* Cu2ZnSiSe4 in Pmn21, As substituting for Cu, 1 in 8: DFT (r2SCAN) (remark: doubtful: the cells may differ in a second way, such as a distortion that only some of them made, so their differences needn't come from the stated change) average bond length at the dopant site (4 nearest neighbors) 2.558 Å
* Ba2Ag2SeTeF2 in No. 99, bromine substitutional on selenium, sublattice concentration 1/4: DFT (r2SCAN) average bond length at the dopant site (4 nearest neighbors) 3.494 Å, change in cell volume per atom 3.715 %